Computed values

Formula & Symmetry & Case & Functional & Remark & Result \\
\hline
Sc$_{6}$RuCo intermetallic & I4/mmm & - & DFT (PBEsol) & - & density of states within about 0.4 eV of the Fermi energy 1.276 states/eV per atom; spin polarization P close to the Fermi level 3.49 %; largest single-site spin moment (m$_{max}$) 0.152 μ_B \\
K$_{2}$PtTe$_{2}$ (potassium platinum telluride) & C2/m & neutral vacancy on the Pt sublattice, 35-site supercell, all Δμ = 0 relative to the elemental phases & DFT (PBEsol) & - & formation enthalpy 1.85 eV \\
Hf$_{2}$Ti$_{2}$SnS$_{10}$ (hafnium titanium tin sulfide) & C2/m & two-dimensional crystal, thickness 1 layer & r²SCAN+rVV10+SOC & - & electron affinity 5.70 eV \\
SiGe & Pmmn & neutral Li interstitial, 32-atom cell & GFN1-xTB (tight binding) & - & calculated energy gap between occupied and unoccupied states 0.000 eV \\
Hf$_{2}$Ti$_{5}$C$_{2}$N$_{5}$ & P-1 & - & DFT (r2SCAN) & - & density of states within about 0.4 eV of the Fermi energy 0.315 states/eV per atom \\
Fe-langasite Fe$_{3}$Sr$_{3}$Si$_{2}$SbO$_{14}$ & - & Mn-on-Fe substitution, 1 of 6 replaced & vdW-DF2 & not the ground state; doubtful: it includes the strain energy of another functional's geometry & energy of substitution -0.87 eV \\
TaMoN$_{2}$ (tantalum molybdenum nitride) & P-3m1 & (11-20) face, 8.6 Å thin film & WC & - & calculated E$_{g}$ 0.00 eV \\
Ag$_{3}$PSe$_{4}$ & I-42m & Pb-on-Ag substitution (site 1 of 2), 1 of 12 replaced & PET-OMAD-S (machine-learned potential) & - & energy of substitution -0.08 eV \\
cubic V$_{2}$ZrO$_{7}$ & Pa-3 & W-on-Zr substitution, 1 of 4 replaced & DFT (r2SCAN) & - & a-axis lattice constant 8.839 Å; mean dopant–neighbour distance over the 6 closest atoms 1.920 Å; relative change in volume per atom -2.501 % \\
Ta$_{4}$Al$_{5}$ intermetallic & I4/mmm & - & LDA (VWN) & - & density of states within about 0.2 eV of the Fermi energy 0.376 states/eV per atom \\
V3GaC & Cmcm & - & MACE-MPA-0 (machine-learned potential) & - & formation energy from the elements -0.45 eV/atom \\
rock-salt PbPo & - & (001) face, 6.6 Å thin film & DFT (PBEsol) & - & surface energy σ 0.17 J/m^2 \\
fcc Ir & Fm-3m & Cr substituting for Ir, 1 in 27 & DFT (PBEsol) & - & density of states within about 0.4 eV of the Fermi energy 0.849 states/eV per atom \\
Mg2Hg4SeS5 & P1 & - & DFT (r2SCAN) & - & hole effective mass m$_{h}$* harmonically averaged over directions 0.277 mₑ; VRH shear modulus G 15.99 GPa; Young's modulus (Voigt–Reuss–Hill average) 43.86 GPa; E$_{mix}$ (ref. MgHg$_{2}$S$_{3}$ and MgHg$_{2}$Se$_{3}$, both Cm) 5.383 meV atom⁻¹; Poisson's ratio (Voigt–Reuss–Hill average) 0.372; polycrystalline longitudinal sound velocity 3.631 km/s \\
AlHgAuAgSc$_{4}$ & C2/m & - & DFT-LDA & doubtful: it includes the strain energy of another functional's geometry & E$_{mix}$ (ref. Sc$_{4}$Ag$_{2}$HgAl and Sc$_{4}$Au$_{2}$HgAl, both R-3m) -2.120 meV atom⁻¹ \\
BaSi$_{2}$ (barium silicide) & P6/mmm & (10-11) face, 14.5 Å thin film & DFT (r2SCAN) & - & density of states within about 0.2 eV of the Fermi energy 0.375 states/eV per atom \\